compound; symmetry; case; functional; remark; result; measured
TaV2WSi4; Pmmm; at 4 GPa; PBEsol; -; mean atomic volume 13.5 A^3/atom; -
CaAl2Si2-type As₂BaMg₂; -; -; PBE; -; mean atomic volume 27.4 A^3/atom; -
PW; P-6m2; -; r2SCAN; -; "density ρ 12.32 g cm⁻³; mean nearest-neighbour distance 2.457 angstrom; cell length a 3.236 angstrom; lattice parameter c 3.192 angstrom; mean distance between the tungsten site and the 6 closest atoms 2.457 angstrom"; PW (Pnma): density 12.365 g/cm³ (X-ray)
AlBN₂; R3m; (0001)-plane biaxial strain: -0.5%; GW (G0W0 from PBE); -; theoretical Eg (direct) 5.513 eV; -
ordered GaAl₀.₅In₀.₅O₃; R3; pressurized to 6 GPa; PET-MAD-S 1.6 (machine-learned potential); -; mean atomic volume 9.7 A^3/atom; -
CdO₂SeZr; P4/mmm; -; MACE-MPA-0 (machine-learned potential); -; mean atomic volume 19.1 A^3/atom; -
Ag₂PbS₄Zn; I-42m; (100)-plane biaxial strain: +2.4%; PBE; doubtful; electronic DOS in a window of about ±0.2 eV centered on the Fermi energy 0.251 states/eV per atom; -
BiLi₂NbO₆; R3; uniaxially strained by -0.8% along [1-100]; PBEsol; -; mean atomic volume 11.8 A^3/atom; -
O₈PbSiSn₂; P2; -; SevenNet-0 (machine-learned potential); -; "VRH shear modulus G 61.23 GPa; E_VRH 164.7 GPa; ν (Hill average) 0.345; speed of sound (longitudinal, polycrystalline) 6.016 km s⁻¹; polycrystalline transverse sound velocity 2.925 km s⁻¹; Debye temperature ΘD from the average sound velocity 432.1 K"; -
CGe₂O₂; -; ultrathin sheet, both in-plane lattice constants changed by -1.5%; PBEsol; -; IP 7.54 eV; -
CuPt-type In₀.₅Ga₀.₅P; -; (0001)-plane biaxial strain: +1.5%; GLLB-SC; -; me* 0.12 m0; In0.5Ga0.5P (partially ordered, R3m): electron mass 0.08 m_e (film, from linear shift of interface free-electron to acceptor line in GaAs/In0.5Ga0.5P heterostructure, magneto-photoluminescence)
BaO₉Sr₂Ti₃; P-3m1; (0001)-plane biaxial strain: +2.25%; PBEsol; -; "E_strain 13.39 meV atom⁻¹; direction-averaged in-plane stress σip (positive for tension) 7.951 GPa"; -